Calculated properties

Formula  Space group  Functional  Result
C4H8MoNO3S2  P21  r2SCAN+rVV10  Bader partial charge averaged over N sites -1.16 e; Bader partial charge averaged over H sites 0.17 e; Bader partial charge averaged over Mo sites 1.89 e; Bader partial charge averaged over C sites 0.58 e; Bader partial charge averaged over O sites -1.08 e; Bader partial charge averaged over S sites -0.58 e
Pd$_{3}$Pt$_{2}$Sb$_{2}$ (palladium platinum antimonide)  #12  r2SCAN meta-GGA  Bader partial charge averaged over Pd sites -0.17 e; Bader partial charge averaged over Pt sites -0.50 e; Bader partial charge averaged over Sb sites 0.76 e
Y$_{4}$SbAs$_{2}$Se  #10  r2SCAN+rVV10  Bader partial charge averaged over Y sites 1.78 e; Bader partial charge averaged over Sb sites -1.77 e; Bader partial charge averaged over As sites -1.92 e; Bader partial charge averaged over Se sites -1.51 e
Sr4Al6CrO16  I-4m2  r2SCAN meta-GGA  Bader partial charge averaged over Sr sites 1.68 e; Bader partial charge averaged over Al sites 2.57 e; Bader partial charge averaged over Cr sites 2.18 e; Bader partial charge averaged over O sites -1.52 e
CdGaICl4  C2/m  r2SCAN+rVV10  Bader partial charge averaged over Cd sites 1.05 e; Bader partial charge averaged over Ga sites 1.64 e; Bader partial charge averaged over I sites -0.38 e; Bader partial charge averaged over Cl sites -0.58 e
NbRh$_{2}$Pt$_{6}$ intermetallic  #12  r2SCAN meta-GGA  Bader partial charge averaged over Nb sites 1.67 e; Bader partial charge averaged over Rh sites -0.01 e; Bader partial charge averaged over Pt sites -0.28 e
chromium diselenide  #160  r2SCAN+rVV10  Bader partial charge averaged over Cr sites 1.13 e; Bader partial charge averaged over Se sites -0.57 e
K2NbSi6O15  P-1  r2SCAN meta-GGA  Bader partial charge averaged over K sites 0.90 e; Bader partial charge averaged over Nb sites 2.61 e; Bader partial charge averaged over Si sites 3.34 e; Bader partial charge averaged over O sites -1.63 e